First-principles data

| crystal | symmetry | method | offset of the smallest direct gap above the band gap calculated with PBEsol-1/2 [eV] |
|---|---|---|---|
| Li2O | Fm-3m | PBEsol-1/2 | 0.33 |